Calculated properties

Q: What does r2SCAN-D4//ωB97X-D3(BJ) give for gaseous Al(OSiH3) (name: (siloxo)aluminium) (remark: not checked against measurements)?
A: The ionization energy without geometry relaxation is 8.86 eV and the adiabatic IP is 8.67 eV.

Q: What does scalar-relativistic Hartree-Fock give for an isolated pair of neutral Cl and Sr atoms (lowest electronic state found, relative to the separate atoms) (remark: not checked against measurements)?
A: The E_int at R = 1.8 Å is 4.940 eV, the E_int at R = 2 Å is 0.038 eV and the E_int at R = 2.2 Å is -2.373 eV.

Q: What does PBEsol + Boltzmann transport give for hcp Ru(0001) after random deposition of 7.9 Ti atoms per nm² and a subsequent anneal (ensemble average over 2 supercells, each 101 Å² in surface area) (remark: the same calculation in r2SCAN missed its lab check; the added atoms have clustered; the samples are probably one ordered structure)?
A: The surface diffuseness 1 − p (0 = fully specular) is 0.740 and the excess resistivity × film thickness per surface, thick-film limit is 5.32 μΩ cm nm.

Task: estimate the RPBE//rev-vdW-DF2 result for SiCH3 adsorbed on Mo(110) (remark: the same calculation in rev-vdW-DF2 missed its lab check).
Answer: ΔE_form with CH4, SiH4 and H2 gases as the energy reference -0.90 eV

Task: estimate the harmonic transition-state theory on optB88-vdW//rev-vdW-DF2 result for the reaction AlF* → Al* + F* on Al-terminated γ-TiAl(110) (remark: the same calculation in rev-vdW-DF2 missed its lab check on barriers; the saddle has no imaginary mode on a rigid slab).
Answer: log10 of the forward rate constant in s⁻¹ at 200 °C 3.4, log10 of the forward rate constant in s⁻¹ at 300 °C 4.9, log10 of the forward rate constant in s⁻¹ at 400 °C 6.1, 300 °C reverse rate constant per site at unit coverages, log10(k/s⁻¹) 12.2 and log10 of the reactive uptake coefficient per gas-surface collision at T = 300 °C 0.0

Task: estimate the BEEF-vdW on rescaled rev-vdW-DF2 geometries result for copper replacing one silicon atom in the topmost atomic plane of the cobalt/silicon-terminated (100) surface of CoSi (remark: the same calculation in rev-vdW-DF2 missed its lab check on pure metals; the clean slab may be magnetic).
Answer: Cu-for-Si substitution energy vs. solid copper and silicon 1.55 eV

Q: What does PBEsol ΔSCF on r2SCAN+rVV10 geometries give for an O atom (in C5H8O2; bonded to C, and to Si of the surface; accepting an H bond from O) of reacted acetylacetone (enol) (turned into C6H11O2 (with CH3 from the slab, on Si)) on (101) face of alpha-cristobalite SiO2 with 2.4 O-bound trimethylsilyl groups and 2.4 OH groups per square nanometre (coverage 0.61 × 10¹⁴ cm⁻²) (remark: its lab check passed, but had no case like this; one of several forms of this termination; other products may be lower)?
A: The O 1s XPS binding energy referred to the vacuum level of the surface before adsorption and calibrated to a single measured peak is 536.68 eV and the ΔEB(O 1s) relative to the substrate line is -0.54 eV.

Task: estimate the harmonic transition-state theory on rev-vdW-DF2 result for CHNH* → CNH* + H* on the Ni/Si-terminated NiSi(010) surface (lattice parameters b < a < c) (remark: this method missed its lab check on barriers).
Answer: log10 of the forward rate constant in s⁻¹ at 200 °C 0.9, log10 of the forward rate constant in s⁻¹ at 300 °C 3.0, log10 of the forward rate constant in s⁻¹ at 400 °C 4.5 and 300 °C reverse rate constant per site at unit coverages, log10(k/s⁻¹) 7.3